First-principles data

Formula, Space group, System, Functional, Remark, Highest Γ-point phonon frequency [cm⁻¹]
rhombohedral HgNa3F6, R3, 4 GPa, PET-MAD-S 1.6 (machine-learned potential), without LO-TO splitting, 461
orthorhombic Pt3Mo, Pmmn, "(100) biaxial strain, ε∥ = +1.6%, ε⊥ = 0", DFT-r2SCAN, without LO-TO splitting, 183
trigonal ordered GaP0.25Sb0.75, P3m1, -, DFT-PBEsol, without LO-TO splitting, 335
orthorhombic ordered Cs0.5Rb0.5Li2As0.5P0.5, Pmm2, -, DFT-r2SCAN, without LO-TO splitting, 461
CdSiF6, Fm-3m, -, AM05, without LO-TO splitting, 701
trigonal InGaPBi, P3m1, -, WC, without LO-TO splitting, 323
Pt5GaP, P4/mmm, -4.5% uniaxial strain along [110], DFT-r2SCAN, without LO-TO splitting, 369
tetragonal SnCsCl3, I4/mcm, -, MACE-MPA-0 (machine-learned potential), without LO-TO splitting, 280